Simulation summary

With rVV10, we obtain for r-BN (sheared by +4.5% between the [1-100] and [11-20] axes) (remark: doubtful) a hole mass (harmonic mean over directions) of 0.942 m_e.

With DFT (PBEsol), we obtain for GaFePdHf (space group F-43m) (remark: not the ground state) a bulk modulus of 176 GPa.

With RPA@r²SCAN, we obtain for hexagonal NaNbTe2 (space group P-6m2, #187) a formation energy of -0.78 eV/atom.

Calculations on Ga3B5N7P (space group P3m1) with DFT (r2SCAN) yield a hole mass (harmonic mean over directions) of 0.344 m_e.